DFT results

gas-phase protolysis TaH3Cp2 + HI → TaH2Cp2I + H2 by PBE0-D3(BJ)//ωB97X-D3(BJ) (remark: the same calculation in ωB97M-V missed its lab check on transition metals' reaction enthalpies) -> ΔH_rxn at 298 K -98.9 kJ/mol
gas-phase conversion of ScCl3 to Sc(SiCl3)Cl2 via silylation by Si2Cl6 with release of SiCl4 by PW6B95-D3(BJ)//ωB97X-D3(BJ) (remark: not checked against measurements; an atom bridges the metal and another atom in the product) -> ΔH_rxn at 298 K 53.5 kJ/mol